compound, system, functional, remark, result
"freestanding ZrO2 membrane with (001) faces and 6 cation layers, derived from the polar oIII polymorph (Pca2_1)", "c as the polar axis, uptake of 2 H2O per surface plus transfer of 1 H⁺ from the positive to the negative surface, cell area 27 Å²", HSE06 on r²SCAN+rVV10 geometries, not checked against measurements; sensitive to the arrangement of H; the k-mesh can miss a band edge, depth of the bulk conduction band minimum below the vacuum level of the positive polar face 1.31 eV; electron affinity from the bulk CBM at the negative polar surface 0.68 eV
"substrate-free HfO2 film 6 cation layers thick, cut parallel to the (010) plane of the monoclinic P21/c crystal", 1 × (2 N replacing 3 O) per surface in a 26 Å² cell, HSE06 on r²SCAN+rVV10 geometries, not checked against measurements; the k-mesh can miss a band edge, bulk-referenced electron affinity (average of the two surfaces) 3.37 eV
a free-standing (100) film of 10 cation layers cut from tetragonal (P42/nmc) Hf0.5Zr0.5O2, "indexed on a 3.6 × 3.6 × 5.2 Å cell, Hf and Zr in alternate planes, bare", one-shot HSE06 on r²SCAN+rVV10 orbitals and geometries, not checked against measurements; it may have no barrier to the lower form; only metastable; the k-mesh can miss a band edge, bulk-referenced electron affinity (average of the two surfaces) 1.78 eV